PBE0-D3(BJ)//ωB97X-D3(BJ) run on reaction Bi(SH)2(g) + e⁻ → Bi(SH)(g) + SH⁻(g) (remark: not checked against measurements) finished: thermochemical threshold at 0 K = -0.15 eV
CCSD(T)//ωB97X-D3(BJ) run on the gas-phase dissociative ionization e⁻ + SiF2I2 → SiFI2⁺ + F + 2 e⁻ (remark: not checked against measurements) finished: thermochemical threshold at 0 K = 14.01 eV
B2GP-PLYP-D3(BJ)//ωB97X-D3(BJ) run on gas-phase dissociative electron attachment e⁻ + AsH(OMe) → AsH + OCH3⁻ (remark: not checked against measurements) finished: thermochemical threshold at 0 K = 1.31 eV
r²SCAN-D4//ωB97X-D3(BJ) run on gas-phase electron-impact dissociative ionization SnH3I + e⁻ → I⁺ + SnH3 + 2e⁻ (remark: not checked against measurements) finished: thermochemical threshold at 0 K = 13.10 eV
PBE0-D3(BJ)//ωB97X-D3(BJ) run on gas-phase dissociative electron attachment e⁻ + EtCHO → CH3CH2CO⁻ + H, parent molecule: propanal (remark: not checked against measurements) finished: thermochemical threshold at 0 K = 3.41 eV
B2GP-PLYP-D3(BJ)//ωB97X-D3(BJ) run on the gas-phase ion-pair formation e⁻ + CH2(SiH3)2 → SiH3CHSiH3⁺ (rearranged) + H⁻ + e⁻, parent molecule: 1,3-disilapropane (remark: not checked against measurements) finished: thermochemical threshold at 0 K = 9.91 eV
ωB97M-V//ωB97X-D3(BJ) run on gas-phase ion-pair formation e⁻ + nOctSH → CH3CH2CH2CH2CH2CH2CH2⁺ (rearranged) + CH2SH⁻ + e⁻, parent molecule: 1-octanethiol (remark: not checked against measurements) finished: thermochemical threshold at 0 K = 9.71 eV
PBE0-D3(BJ)//ωB97X-D3(BJ) run on dissociative electron attachment to gas-phase RhCl(PF3) yielding Cl⁻ and Rh(PF3) (remark: not checked against measurements; a ground state's spin is unsure) finished: thermochemical threshold at 0 K = -0.27 eV
r²SCAN-D4//ωB97X-D3(BJ) run on electron-impact fragmentation of GaH2(NiPr2) gas into the cation GaH(NiPr2)⁺ and the atomic anion H⁻ (remark: not checked against measurements) finished: thermochemical threshold at 0 K = 8.57 eV
CCSD(T)//ωB97X-D3(BJ) run on gas-phase electron-impact dissociative ionization RuOF + e⁻ → O⁺ + RuF + 2e⁻ (remark: not checked against measurements; a large triples correction; a ground state's spin is unsure) finished: thermochemical threshold at 0 K = 18.92 eV
r²SCAN-D4//ωB97X-D3(BJ) run on gas-phase dissociative ionization e⁻ + TiCl4(NMe3) → TiCl3(NMe3) + Cl⁺ + 2 e⁻ (remark: not checked against measurements) finished: thermochemical threshold at 0 K = 16.44 eV
ωB97M-V//ωB97X-D3(BJ) run on the gas-phase dissociative ionization e⁻ + C2H3F → CH2=CF⁺ + H + 2 e⁻, parent molecule: fluoroethylene finished: thermochemical threshold at 0 K = 13.44 eV
r²SCAN-D4//ωB97X-D3(BJ) run on gas-phase ion-pair formation e⁻ + InCpMe2 → InMe2⁺ + Cp⁻ + e⁻ (remark: not checked against measurements) finished: thermochemical threshold at 0 K = 6.64 eV
PBE0-D3(BJ)//ωB97X-D3(BJ) run on gas-phase electron-impact dissociative ionization POF + e⁻ → F⁺ + PO + 2e⁻ (remark: not checked against measurements) finished: thermochemical threshold at 0 K = 22.91 eV
r²SCAN-D4//ωB97X-D3(BJ) run on gas-phase ion-pair formation e⁻ + CuCl(SMe2) → CuCl⁻ + Me2S⁺ + e⁻ (remark: not checked against measurements) finished: thermochemical threshold at 0 K = 8.88 eV
B2GP-PLYP-D3(BJ)//ωB97X-D3(BJ) run on gas-phase dissociative ionization e⁻ + GeMe2Br → GeMe2⁺ + Br + 2 e⁻ (remark: not checked against measurements) finished: thermochemical threshold at 0 K = 10.40 eV